{"formula": "AlSi2Te6Tl3", "sg": "P-31c, trigonal", "xc": "r²SCAN+rVV10", "formation energy per atom [eV per atom]": -0.28}
{"formula": "NbO4Ti", "sg": "P2_12_12, orthorhombic", "xc": "r²SCAN+U", "formation energy per atom [eV per atom]": -3.07}
{"formula": "CaS4Se4Sn2Sr5", "sg": "Cm, monoclinic", "xc": "r²SCAN+rVV10", "formation energy per atom [eV per atom]": -1.94}
{"formula": "Ra3PbO", "sg": "P63/mmc", "xc": "r²SCAN+rVV10", "formation energy per atom [eV per atom]": -1.42}
{"formula": "CsF4Hg", "sg": "C2/c, monoclinic", "xc": "r²SCAN+rVV10", "formation energy per atom [eV per atom]": -1.97}
{"formula": "CuLi5O8P2", "sg": "Pm, monoclinic", "xc": "r²SCAN+U", "formation energy per atom [eV per atom]": -2.45}
{"formula": "Sc2GeSe4", "sg": "R-3m", "xc": "r2SCAN meta-GGA", "formation energy per atom [eV per atom]": -1.38}
{"formula": "NaLa2Si2SBr", "sg": "R3m", "xc": "DFT (PBEsol)", "formation energy per atom [eV per atom]": -1.32}
{"formula": "P8Si7", "sg": "C2/m, monoclinic", "xc": "HSE06 hybrid DFT", "formation energy per atom [eV per atom]": -0.15}
{"formula": "In5K2LiNa2O10", "sg": "R-3m, rhombohedral", "xc": "r2SCAN meta-GGA", "formation energy per atom [eV per atom]": -1.86}
{"formula": "Cu8Al", "sg": "I4/mmm", "xc": "r2SCAN meta-GGA", "formation energy per atom [eV per atom]": -0.09}
{"formula": "Ba2C6F5Sr", "sg": "P3m1, trigonal", "xc": "r2SCAN meta-GGA", "formation energy per atom [eV per atom]": -2.23}
{"formula": "O8Sr7Y", "sg": "Fm-3m, cubic", "xc": "r²SCAN+rVV10", "formation energy per atom [eV per atom]": -3.04}
{"formula": "ordered CsSn0.5Ge0.5", "sg": "I-4c2, tetragonal", "xc": "r2SCAN meta-GGA", "formation energy per atom [eV per atom]": -0.35}
{"formula": "TlSrSn2O6", "sg": "Fm-3m", "xc": "r²SCAN+rVV10", "formation energy per atom [eV per atom]": -1.89}
{"formula": "ScInSe3", "sg": "Fddd", "xc": "HSE06 hybrid DFT", "formation energy per atom [eV per atom]": -1.23}